{"compound": "TiVMo2N4(11-20) surface", "space_group": "P3m1", "system": "4.2 Å thick film", "method": "HSEsol+SOC", "WF [eV]": 3.82}